{"compound": "amorphous SiO2 with 4.1 OH per nm²", "system": "band of the Si-O stretch of OH bonded to Si (mixed with the motion of the slab's own bonds; the lower in wavenumber of 2 such; 2 modes per cell) at the reacting site after the step O-H* + SiH3(NiPr2) → O-SiH3* + HNiPr2, 1.5 nm² cell", "method": "r²SCAN+rVV10", "remark": "one small patch, and a learned potential made the glass; the product may have lower forms", "mean length of the stretching bonds [Å]": 1.628, "Cartesian force constant between the bond's two atoms (along the bond) [eV/Å²]": 26.1, "share of the named motion in the band [%]": 65}
{"compound": "Si(100)-(2×1), with one H on each dimer atom", "system": "band of the N-C stretch of CH3 bonded to N (one mode per cell) at the reacting site after the step Si-H* + Hf(NEtMe)4 → Si-NEtMe* + HfH(NEtMe)3, 1.2 nm² cell", "method": "rev-vdW-DF2", "remark": "the product may have lower forms", "mean length of the stretching bonds [Å]": 1.461}